Calculated properties

Compound & Symmetry & System & Functional & Lowest optical-branch frequency at the BZ center (negative for an imaginary mode) [cm⁻¹] \\
\hline
PdLi2O2 & Immm & under biaxial strain of +3% in the (100) plane & RPBE & 205.4 \\
Fe2InAgTe4 & I-42m & - & MACE-MPA-0 (machine-learned potential) & 48.50 \\